With DFT-r2SCAN, we obtain for NbMo (Imma) a lowest optical phonon at the zone centre (negative if imaginary) of 182.5 cm⁻¹, an electron-phonon coupling constant λ of 0.285 and an electrons' mean free path at 300 K of 14.55 nm. With DFT-r2SCAN, we obtain for intermetallic CoNiAl2 (P4/mmm) (on the lattice of CoNiZn2) a lowest optical phonon at the zone centre (negative if imaginary) of 192.5 cm⁻¹. Calculations on GaBiCl6 (gallium bismuth chloride) (P312) with vdW-DF yield a lowest optical phonon at the zone centre (negative if imaginary) of 32.29 cm⁻¹. Calculations on Ti2SiC (P4/mmm) (-0.5% uniaxial strain along [100]) with DFT (LDA) yield a lowest optical phonon at the zone centre (negative if imaginary) of 75.84 cm⁻¹. With PET-OMat-S (machine-learned potential), we obtain for MnGaGe (P4/nmm) (+1.5% shear strain between [110] and [001]) a lowest optical phonon at the zone centre (negative if imaginary) of 84.11 cm⁻¹. Calculations on CaSb2HfO6 (R3) with DFT-PBEsol yield a lowest optical phonon at the zone centre (negative if imaginary) of 60.49 cm⁻¹, a mean electronic relative permittivity of 4.438 and a long-wavelength refractive index (mean over directions) of 2.107. With DFT-r2SCAN, we obtain for intermetallic NiPtCu8 (P4/m) a lowest optical phonon at the zone centre (negative if imaginary) of 113.5 cm⁻¹. With DFT-PBEsol, we obtain for Pb3Mg2S3Se2 (R3m) a lowest optical phonon at the zone centre (negative if imaginary) of 36.26 cm⁻¹. Calculations on HfWGe2Si2 (P4mm) with PET-OMAD-S (machine-learned potential) yield a lowest optical phonon at the zone centre (negative if imaginary) of 110.8 cm⁻¹. Calculations on SrCuAgPbSSe3 (P1) with DFT-r2SCAN yield a lowest optical phonon at the zone centre (negative if imaginary) of 23.26 cm⁻¹. With DFT-PBEsol, we obtain for Ag2TlBiI4Br2 (P1) a lowest optical phonon at the zone centre (negative if imaginary) of 21.51 cm⁻¹, a mean electronic relative permittivity of 6.107 and a long-wavelength refractive index (mean over directions) of 2.471. With DFT-PBEsol, we obtain for chalcopyrite MgGeP2 (+2.4% uniaxial strain along [001], other dimensions held) a lowest optical phonon at the zone centre (negative if imaginary) of 102.6 cm⁻¹, a mean electronic relative permittivity of 9.885 and a long-wavelength refractive index (mean over directions) of 3.144. Calculations on CsNaZn2Sb2 (cesium sodium zinc antimonide) (P-3m1) with SevenNet-l3i5 (machine-learned potential) yield a lowest optical phonon at the zone centre (negative if imaginary) of 33.63 cm⁻¹. With DFT-r2SCAN, we obtain for ScAgSe2 (scandium silver selenide) (R3m) (+3% uniaxial strain along [0001], other dimensions held) a lowest optical phonon at the zone centre (negative if imaginary) of 40.27 cm⁻¹, a mean electronic relative permittivity of 8.299 and a long-wavelength refractive index (mean over directions) of 2.881. Calculations on LuGaSe2 (Pm) with MACE-MPA-0 (machine-learned potential) (remark: doubtful) yield a lowest optical phonon at the zone centre (negative if imaginary) of 49.47 cm⁻¹. Calculations on In2Ga2SSe3 (Pm) (-3% biaxial strain in the (001) plane) with PET-OMat-S+D3(BJ) (machine-learned potential) yield a lowest optical phonon at the zone centre (negative if imaginary) of 44.75 cm⁻¹.